Simulation summary

We ran PBE0-D3(BJ)/SMD//B3LYP-D4 on the aqueous oxidation of the Ga-As bond of Ga(OH)2(H2O)-AsH2 (a cluster model of GaAs) by H2O2 (6 further explicit waters, etchant at 1 mol/L, multistep oxidation) (remark: this method missed its lab check; the change with temperature is unreliable; the metal has fewer neighbors than in many solids, so may react far more easily than its film; the metal may hold too few waters; ωB97M-V's barriers on metals are below measured ones) and found that its log10 k (Eyring, per bond, k in s⁻¹, 80 °C, 1 M etchant) is -1.9.

We ran r2SCAN-D4/SMD//B3LYP-D4 on the aqueous cleavage of the Ge-Ge bond of Ge(GeH3)3-GeH3 (a cluster model of germanium) by F⁻ with NH4⁺ (3 extra explicit H2O, [preassociated etchant] = 1 M, direct route, no adduct) (remark: this method missed its lab check; the change with temperature is unreliable; ωB97M-V's barriers for Ge and SiGe are far above those from measured etch rates) and found that its log10 of the per-bond transition state theory rate in s⁻¹ at 80 °C with 1 M preformed etchant complex is -12.8.

When the aqueous cleavage of the Si-N bond of Si(OH)3-NHSiH3 (a cluster model of silicon nitride) by OH⁻ (no further explicit waters, etchant at 1 mol/L, associative path) is calculated with ωB97M-V/C-PCM//B3LYP-D4 (remark: this method missed its lab check; the change with temperature is unreliable; with so few waters the barrier may be far off; ωB97M-V's Si-N barriers are far below those from measured etch rates), the log10 k (Eyring, per bond, k in s⁻¹, 80 °C, 1 M etchant) is 3.9.

When acid attack by aqueous H3O⁺ on the silicon nitride model cluster SiF3-N(SiH3)2 with hydrolysis of its Si–N bond (without additional explicit water molecules, etchant 1 mol L⁻¹, associative route) is calculated with ωB97M-V/C-PCM//B3LYP-D4 (remark: this method missed its lab check; the change with temperature is unreliable; with so few waters the barrier may be far off; ωB97M-V's Si-N barriers are far below those from measured etch rates), the log10 k (Eyring, per bond, k in s⁻¹, 80 °C, 1 M etchant) is -0.8 and the log10 k (Eyring, per bond, k in s⁻¹, 160 °C, 1 M etchant) is 0.5.